[DFT (LDA)] SnTe (F4̄3m): energy relative to the rocksalt structure = 389.6 meV/atom